Calculated properties

formula  symmetry  case  theory  energy relative to the unstrained structure [meV per atom]  average in-plane stress (tensile positive) [GPa]
Sc₃CoAg₂  Cmmm, #65  +1.2% (001) biaxial strain  PET-OMat-S (machine-learned potential)  1.418  0.987